Computed values

Crystal, Symmetry, System, Functional, Calculated optical absorption edge minus bandgap [eV], n at 589 nm, Refractive-index anisotropy at 589 nm
HfRaS₃, I4/mcm, "gap: HSE06, wavelength: 589, thickness: 500", "an independent-particle absorption spectrum (r2SCAN+rVV10, shifted to HSE06's gap)", 0.21, 3.29, 0.012